DFT results

At the r2SCAN level, La₃PtCu₃ (space group Imm2) shows a shortest Cu–Cu bond length of 2.53 Å, a shortest Pt–Cu bond length of 2.55 Å, a shortest La–Pt bond length of 2.95 Å and a shortest La–Cu bond length of 2.96 Å. At the r2SCAN+U level, CaAcPuO₆ (space group P3̄1c) shows a shortest Pu–O bond length of 2.00 Å, a shortest Ca–O bond length of 2.32 Å and a shortest Ac–O bond length of 2.54 Å. At the r2SCAN+rVV10 level, AuIn5Se8 (space group P-42m) shows a shortest In–Se bond length of 2.56 Å and a shortest Au–Se bond length of 2.61 Å. According to r2SCAN, NaCaP₃O₉ (space group P1̄) has a shortest P–O bond length of 1.48 Å, a shortest Na–O bond length of 2.26 Å and a shortest Ca–O bond length of 2.32 Å. According to r2SCAN, HfTiW₄ (space group F4̄3m) has a shortest W–W bond length of 2.66 Å, a shortest Hf–W bond length of 3.12 Å and a shortest Ti–W bond length of 3.12 Å. At the r2SCAN+rVV10 level, NaCa₂BiCl₈ (space group P2/m) shows a shortest Ca–Cl bond length of 2.67 Å, a shortest Bi–Cl bond length of 2.70 Å and a shortest Na–Cl bond length of 2.72 Å. At the r2SCAN level, PbCrTcO6 (space group P312) shows a shortest Tc–O bond length of 1.89 Å, a shortest Cr–O bond length of 1.93 Å and a shortest Pb–O bond length of 2.50 Å. At the r2SCAN level, La₂FeGa₂Ge₄ (space group I4/mmm) shows a shortest Fe–Ge bond length of 2.56 Å, a shortest Fe–Ga bond length of 2.57 Å and a shortest La–Ge bond length of 3.19 Å. At the r2SCAN+U level, Rb₃La₂PuO₆ (space group C2/m) shows a shortest Pu–O bond length of 2.40 Å, a shortest La–O bond length of 2.46 Å and a shortest Rb–O bond length of 2.96 Å. At the r2SCAN+U+rVV10 level, vanadium tetrafluoride (space group P2₁/c) shows a shortest V–F bond length of 1.73 Å. At the r2SCAN level, calcium orthoborate (space group Pnnm) shows a shortest B–O bond length of 1.38 Å and a shortest Ca–O bond length of 2.30 Å. At the r2SCAN level, Ca₃Mg₂Cu₂As₄ (space group P3̄m1) shows a shortest Cu–As bond length of 2.45 Å, a shortest Mg–As bond length of 2.59 Å and a shortest Ca–As bond length of 3.04 Å. According to r2SCAN, CsAgTiO3 (space group C2/c) has a shortest Ti–O bond length of 1.72 Å, a shortest Ag–O bond length of 2.08 Å and a shortest Cs–O bond length of 2.95 Å. At the r2SCAN level, Eu₂Ru₂O₇ (space group Fd3̄m) shows a shortest Ru–O bond length of 1.99 Å and a shortest Eu–O bond length of 2.23 Å. At the r2SCAN+rVV10 level, C₁₄H₁₉NO₃ (space group P2₁) shows a shortest H–O bond length of 0.98 Å, a shortest C–H bond length of 1.08 Å, a shortest C–O bond length of 1.24 Å, a shortest C–N bond length of 1.34 Å and a shortest C–C bond length of 1.39 Å. At the r2SCAN level, Ti₅InGa₄ (space group P4/mmm) shows a shortest Ti–Ga bond length of 2.76 Å and a shortest In–In bond length of 2.84 Å.